Computed values

LAK on r2SCAN geometries gives an O atom (bonded to 2 In, 1 Ga and 1 Zn at 1.88 to 2.32 Å) in amorphous InGaZnO4 (cooled at 3 K/ps) (defect-free, quenched sample 4) (remark: such values missed their lab check; a learned potential made the glass; the sign means little, as η is near 1) a C_Q (e²qQ/h) of ¹⁷O of -3.07 MHz.